DFT-r2SCAN gives ScGaS3 [Cc] a reflectivity at 58.4 nm (TDDFT) of 6.2 %, a reflectivity at 30.4 nm (TDDFT) of 0.32 %, an absorption length at 58.4 nm (TDDFT) of 21.0 nm and an absorption length at 30.4 nm (TDDFT) of 29.7 nm.